Simulation summary

clean (001) facet of m-HfO2, etch step CF3I(g) → CF3 (on 1 O) + I (on 2 Hf), with the surface's O-Hf and Hf-O formed, and O-Hf and Hf-O parted (CF3I breaking its C-I bond), 1.06 nm² cell; transition-state theory on HSE06-D3(BJ)//r2SCAN+rVV10 (remark: not checked against measurements; the surface is metastable, as it has a lower form); log10 of the reaction rate per free site (s⁻¹) from the gas at 1 Torr and 250 °C -10.0; log10 of the reaction rate per free site (s⁻¹) from the gas at 1 Torr and 600 °C -5.5; log10 k_ads→TS (s⁻¹) at 25 °C, adsorbed state as reactant -19.2; log10 k_ads→TS (s⁻¹) at 250 °C, adsorbed state as reactant -5.7; log10 k_ads→TS (s⁻¹) at 600 °C, adsorbed state as reactant 1.6
α-cristobalite SiO2(101) surface with a single-silanol density of 4.9 nm⁻², reaction O-WF5* + N2H4 → O-WF4(NHNH2)* + HF (co-reactant's ligand exchange; following O-H* + WF6 → O-WF5* + HF; the grafted W is bonded to one O of the surface), 1.63 nm² cell; transition-state theory on ωB97M-V//r2SCAN+rVV10 (remark: r2SCAN+rVV10 missed its lab check on barriers; a higher saddle may lie on the way; a lower path may exist); log10 of the reaction rate per free site in s⁻¹ from the gas at 1 Torr and 100 °C -6.5; log10 of the reaction rate per free site in s⁻¹ from the gas at 1 Torr and 200 °C -5.6; log10 of the reaction rate per free site in s⁻¹ from the gas at 1 Torr and 300 °C -5.0; log10 of the reaction rate per free site in s⁻¹ from the gas at 1 Torr and 400 °C -4.5; log10 k_ads→TS (k in s⁻¹) at 100 °C -5.6; log10 k_ads→TS (k in s⁻¹) at 200 °C -2.2
Ge(100)-(2×1), with one SH and one H on each dimer, and every SH on the same side of the row, etch step (*Ge)2(*GeH)Ge(SH) + HCl(g) → (*Ge)2GeCl(SH) + *GeH2 (HCl breaking the Ge-Ge dimer bond), at a site where one Ge atom starts bonded to S at 2.26, Ge at 2.45, Ge at 2.46, Ge at 2.50 Å, 1.28 nm² cell; transition-state theory on r2SCAN+rVV10 (remark: this method missed its lab check on barriers; a lower path may exist); log10 of the reaction rate per free site (s⁻¹) from the gas at 1 Torr and 25 °C -14.1; log10 of the reaction rate per free site (s⁻¹) from the gas at 1 Torr and 250 °C -6.8; log10 of the reaction rate per free site (s⁻¹) from the gas at 1 Torr and 600 °C -2.8; log10 k_ads→TS (s⁻¹) at 25 °C, adsorbed state as reactant -9.1; log10 k_ads→TS (s⁻¹) at 250 °C, adsorbed state as reactant 0.3; log10 k_ads→TS (s⁻¹) at 600 °C, adsorbed state as reactant 5.3
clean Ge(001)-2×1, reaction NH3(g) → NH2* + H* (dissociative adsorption; NH2 goes to the Ge atom and H to the Sn atom) at neighbouring atoms of two dimers in one row (bare Ge and bare Sn), 2.56 nm² cell; transition-state theory on r2SCAN+rVV10 (remark: this method missed its lab check on barriers); log10 of the reaction rate per free site in s⁻¹ from the gas at 1 Torr and 300 °C -0.1; log10 of the reaction rate per free site in s⁻¹ from the gas at 1 Torr and 400 °C 0.2; log10 of the reaction rate per free site in s⁻¹ from the gas at 1 Torr and 500 °C 0.5; log10 k_ads→TS (k in s⁻¹) at 300 °C 0.5; log10 k_ads→TS (k in s⁻¹) at 400 °C 2.3; log10 k_ads→TS (k in s⁻¹) at 500 °C 3.6
clean InP (110) facet, reaction H2Se(g) → SeH* + H* (dissociative adsorption; SeH goes to the In atom and H to the P atom) at two bonded surface atoms (bare In and bare P), 1.47 nm² cell; transition-state theory on RPBE//r2SCAN+rVV10 (remark: r2SCAN+rVV10 missed its lab check on barriers); log10 of the reaction rate per free site in s⁻¹ from the gas at 1 Torr and 400 °C 0.5; log10 of the reaction rate per free site in s⁻¹ from the gas at 1 Torr and 550 °C 0.9; log10 of the reaction rate per free site in s⁻¹ from the gas at 1 Torr and 700 °C 1.2; log10 k_ads→TS (k in s⁻¹) at 400 °C 9.0; log10 k_ads→TS (k in s⁻¹) at 550 °C 9.8; log10 k_ads→TS (k in s⁻¹) at 700 °C 10.3
otherwise hydrogen-terminated Ge(001) 2x1 surface, reaction SiH2Cl2(g) → SiH2Cl* + Cl* (dissociative adsorption; SiH2Cl goes to the P atom and Cl to the Ge atom) at the two atoms of one dimer (bare Ge and bare P), 2.56 nm² cell; transition-state theory on HSE06-D3(BJ)//r2SCAN+rVV10 with a ωB97M-V cluster correction (remark: r2SCAN+rVV10 missed its lab check on barriers); log10 of the reaction rate per free site in s⁻¹ from the gas at 1 Torr and 300 °C 0.3; log10 of the reaction rate per free site in s⁻¹ from the gas at 1 Torr and 400 °C 0.5; log10 of the reaction rate per free site in s⁻¹ from the gas at 1 Torr and 500 °C 0.6; log10 k_ads→TS (k in s⁻¹) at 300 °C 7.2; log10 k_ads→TS (k in s⁻¹) at 400 °C 7.9; log10 k_ads→TS (k in s⁻¹) at 500 °C 8.4
hydroxylated rutile SnO2 (110) surface with terminal and bridging OH densities of 4.7 and 4.7 nm⁻² respectively, reaction O-H* + SnH4 → O-SnH3* + H2 (first ligand exchange), 1.29 nm² cell; transition-state theory on RPBE//r2SCAN+rVV10 (remark: r2SCAN+rVV10 missed its lab check on barriers; sensitive to the slab's thickness); log10 of the reaction rate per free site in s⁻¹ from the gas at 1 Torr and 100 °C -15.2; log10 of the reaction rate per free site in s⁻¹ from the gas at 1 Torr and 200 °C -11.6; log10 of the reaction rate per free site in s⁻¹ from the gas at 1 Torr and 300 °C -9.1; log10 of the reaction rate per free site in s⁻¹ from the gas at 1 Torr and 400 °C -7.4
4H-SiC(0001) with 1 ML H (one per top Si), reaction Si-H* + InMe3 → Si-InMe2* + CH4 (ligand exchange on a hydrogen-ended surface), 0.98 nm² cell; transition-state theory on HSE06-D3(BJ)//r2SCAN+rVV10 with a ωB97M-V cluster correction (remark: not checked against measurements; on the hexagonally stacked one of this polytype's two terraces); log10 of the reaction rate per free site (s⁻¹) from the gas phase at 1 Torr and 100 °C -20.4; log10 of the reaction rate per free site (s⁻¹) from the gas phase at 1 Torr and 200 °C -16.1; log10 of the reaction rate per free site (s⁻¹) from the gas phase at 1 Torr and 300 °C -13.3; log10 of the reaction rate per free site (s⁻¹) from the gas phase at 1 Torr and 400 °C -11.3; log10 surface reaction rate constant (s⁻¹, from the adsorbed state, 100 °C) -14.4; log10 surface reaction rate constant (s⁻¹, from the adsorbed state, 200 °C) -8.8